HSE06 gives O6 Pr3 Sc1 (space group R-3) (remark: 4f levels left out) a calculated least direct gap of 5.81 eV and a calculated band gap with spin-orbit coupling of 5.70 eV.
HSE06 predicts that rubidium tungstate (Rb2WO4) (space group C2/m) has a calculated band gap of 6.09 eV.
r²SCAN, from the Fermi surface gives H-phase Ti2CS a mean plasma frequency of 2.72 eV.
r2SCAN gives PbSb2O6 (space group P-31m) an energy of formation of -1.54 eV per atom.